Sr2KO6I [R-3] / DFT-LDA / E_form -2.2 eV/atom
CaSiAs2 [I-42d] / DFT-LDA / E_form -0.6 eV/atom
AuAg3Cs6I2 [I4mm] / MACE-MPA-0+D3(BJ) (machine-learned potential) / E_form -0.6 eV/atom
Ca3SbCl3 [Pm-3m] / r2SCAN meta-GGA / E_form -2.2 eV/atom
InAsO4 [I41/a] / DFT-LDA / E_form -1.7 eV/atom [experiment: InAsO4 (phase not stated): formation enthalpy = -233.8 kcal/mol, or -1.69 eV/atom (298 K)]
Zn2HgBeS4 [I-42m] / r2SCAN+D3(BJ) / E_form -0.9 eV/atom
SnSc2Se4 [C2/m] / SOGGA / E_form -1.3 eV/atom
Rb2CsKAg4Te4 [C2/m] / AM05 (remark: doubtful: it includes the strain energy of another functional's geometry) / E_form -0.6 eV/atom
Y3ScC2S2 [P3m1] / HSE06 hybrid DFT (remark: doubtful: it includes the strain energy of another functional's geometry) / E_form -1.5 eV/atom
Ni2Si [Fm-3m] / HSE06 hybrid DFT / E_form -0.4 eV/atom [experiment: Ni2Si (δ, orthorhombic, Pnma): formation enthalpy = -33.6 kcal/mol]
La2Ba2O2S3 [C2/m] / vdW-DF / E_form -2.9 eV/atom
Y2Au2Ga [Cmmm] / r2SCAN+SOC / E_form -0.9 eV/atom